DFT results

| crystal | symmetry | case | theory | electron work function [eV] |
|---|---|---|---|---|
| AgAl | R-3m | (11-20) surface, 8.7 Å film | r²SCAN | 4.43 |
| trigonal Al$_{4}$Li$_{5}$ | P$\bar{3}$m1, #164 | (10$\bar{1}$0) face, 11.5 Å film | GGA-PBE | 3.09 |